Computed values

monoclinic Sb4O5F2 (No. 14) was studied in HSE06, where its theoretical layer band gap equals 4.55 eV.

Within HSE06, rhombohedral CaAl6S4O28H12 (No. 166) is found to have a theoretical layer band gap of 7.48 eV.

monoclinic SnPt2Se6 (No. 12) was studied in r2SCAN+rVV10, where its theoretical layer band gap equals 1.23 eV, its theoretical layer least direct gap equals 1.58 eV and its theoretical layer band gap with spin-orbit coupling equals 1.24 eV.

monoclinic C4H6CdN8S2 (No. 14) was studied in HSE06, where its theoretical layer band gap equals 4.26 eV.

Within HSE06, trigonal GaAgP2Se6 (No. 163) is found to have a theoretical layer band gap of 1.86 eV.

orthorhombic Pd2S3 (No. 59) was studied in HSE06, where its theoretical layer band gap equals 1.41 eV.

monoclinic YNaBr4 (No. 10) was studied in HSE06, where its theoretical layer band gap equals 4.60 eV.

orthorhombic Hg2PBr (No. 51) was studied in HSE06, where its theoretical layer band gap equals 1.59 eV.

Within r2SCAN+rVV10, monoclinic KHCO3 (No. 14) is found to have a theoretical layer band gap of 5.35 eV.

monoclinic VGaSe3 (No. 11) was studied in HSE06, where its theoretical layer band gap equals 1.51 eV.

Sc2Te3 (R-3m) was studied in HSE06, where its theoretical layer band gap equals 1.25 eV.

monoclinic Cd2CaBr6 (No. 12) was studied in HSE06, where its theoretical layer band gap equals 4.70 eV.

orthorhombic InAuTe2 (No. 60) was studied in HSE06, where its theoretical layer band gap equals 2.34 eV.

Within HSE06, monoclinic C8H8CuN4NaO2Se4 (No. 14) is found to have a theoretical layer band gap of 1.52 eV.

Within HSE06, monoclinic V3SCl7 (No. 8) is found to have a theoretical layer band gap of 2.58 eV.

Within HSE06, monoclinic CuBrCl4 (No. 15) is found to have a theoretical layer band gap of 1.12 eV.

Within HSE06, monoclinic Ge2SiAs3 (No. 12) is found to have a theoretical layer band gap of 2.12 eV.

Within HSE06, TaO2At (Cmcm) is found to have a theoretical layer band gap of 0.91 eV.

Within HSE06, CrSn2F6 (P-1) is found to have a theoretical layer band gap of 3.52 eV.

Within HSE06, monoclinic C10H8N4O14SYb2 (No. 15) is found to have a theoretical layer band gap of 3.88 eV.

monoclinic InSbSeS2 (No. 11) was studied in HSE06, where its theoretical layer band gap equals 2.17 eV.

Within HSE06, rhombohedral CuAsBr (No. 166) is found to have a theoretical layer band gap of 0.64 eV.

Within HSE06, tetragonal V2TiCrO10 (No. 115) is found to have a theoretical layer band gap of 2.74 eV.

monoclinic PuIBr (No. 12) was studied in r2SCAN+rVV10, where its theoretical layer band gap equals 0.00 eV and its theoretical layer gap of one spin equals 3.86 eV.